1. Ga₄SnTe₇ [#7]: HSE06 calculated band gap 1.8 eV